Computed values

α-LiAlH4 (P21/c)
functional: r²SCAN
remark: the crystal is unstable
energy cost of H2 loss: 0.06 eV per molecule

PdLi2H2 (I4/mmm, no. 139)
functional: r²SCAN
energy cost of H2 loss: 1.11 eV per molecule
relative mass loss Δm/m_0 for the first H2 release step: 0.82 %

CoTiH3 (Cmcm, no. 63)
functional: r²SCAN
remark: the crystal is unstable
energy cost of H2 loss: -0.20 eV per molecule

BeMgH4 (Pnma, no. 62)
functional: r²SCAN
energy cost of H2 loss: 0.28 eV per molecule
relative mass loss Δm/m_0 for the first H2 release step: 5.40 %